Computed values

Zr4C2SbAs (P-6m2) | r²SCAN | elastic constant (C11) 200 GPa | elastic constant (C12) 134 GPa | elastic constant (C13) 115 GPa | elastic constant (C33) 263 GPa | elastic constant (C44) 116 GPa
roubaultite (Cu2U3O8(CO3)2(OH)2·4H2O) | r²SCAN+rVV10 | bulk over shear modulus 1.96 | longitudinal sound speed 4.09 km/s | transverse sound speed 2.25 km/s | mean sound speed 2.51 km/s | Debye temperature 335 K | minimum lattice thermal conductivity 0.96 W/(m K)
Ba6SeS4 (Cmcm) | HSE | theoretical band gap 0.00 eV
Sc5Ga2 (Ibam) | r²SCAN | magnetisation 0.19 T | spin polarisation at Fermi level 26 %
TiV3O8 (P1) | r²SCAN+U | Curie temperature 34 K | mean field temperature 128 K | Curie Weiss temperature 121 K | magnon bandwidth 131 meV
YbSnBr4 (P2/m) | r²SCAN+rVV10 | hole density of states mass 37 m_e | effective density of valence states at 300 K 5.7e+21 per cm³ | distance to the next valence band 0.00 eV
Ca3InGa3 (C2/m) | r²SCAN | reflectance (450 nm) 54 % | reflectance (550 nm) 54 % | reflectance (633 nm) 54 % | reflectance (650 nm) 54 %
LaPd6Sn4 (P-6m2) | r²SCAN | interband ε2 (0.5 eV) 97 | interband ε2 (0.75 eV) 53 | interband ε2 (1 eV) 34 | interband ε2 (1.25 eV) 25 | interband ε2 (1.5 eV) 17 | interband ε2 (2 eV) 17
Y3(BO3)S3 (P-1) | r²SCAN | mean electron mass 0.64 electron masses
Sr3Fe2NbO9 (P-3m1) | r²SCAN+U | colour CIELAB (L*) 44 | colour CIELAB (a*) 2 | colour CIELAB (b*) -10 | colour CIELAB (C*) 10
Ba3Zn2In3 (C2/m) | r²SCAN | resistivity times mean free path along worst axis 51.0 ×10⁻¹⁶ Ω m²
YSc2Rh9 (R-3m) | r²SCAN | density 9.34 g/cm³